r²SCAN+D3(BJ) run on HfZrSnS6 (R-3) finished: orientationally averaged effective hole mass (harmonic average) = 0.890 m0
mBEEF run on LaIr2Zn2 (I4/mmm), +1.8% shear strain between [100] and [001] finished: computed band gap = 0.00 eV
MACE-MPA-0 (machine-learned potential) run on VMo2O8 (P-3m1) (remark: doubtful: it relaxed to a cell whose proportions differ from the given one's by over 8%) finished: cell volume per atom = 18.0 A^3/atom
GW (G0W0@r²SCAN) run on HfGeN2O (Cc), -1.5% biaxial strain in the (001) plane finished: computed band gap = 4.93 eV
SevenNet-l3i5 (machine-learned potential) run on TiGeO4 (I-4) finished: heat of formation = -2.32 eV atom⁻¹
GAM run on BaVBr6 (R-3) (remark: doubtful: it relaxed to a cell whose proportions differ from the given one's by over 8%) finished: total magnetic moment per atom = 0.12 μB per atom
PBEsol run on Zr8Cu2GaPd (P422) finished: DOS near EF (about ±0.4 eV) = 1.205 states/eV per atom
GW (G0W0@r²SCAN) run on Cd4Zn2S3Te3 (Cm) finished: computed band gap = 1.15 eV